formula, space group, system, method, result
AlKSe2, "I4/mcm, no. 140", -, B3LYP, computed bandgap energy 4.35 eV
Fe6CoNi3, P4mm, -, SevenNet-l3i5 (machine-learned potential), bulk modulus K 93 GPa
SnBa4Ge3O12, "P1, no. 1", +1% equibiaxial strain in (001), DFT-PBEsol, computed direct band gap 2.921 eV
Al5In2As6P, "R3m, no. 160", -, DFT (r2SCAN), me* 0.34 m₀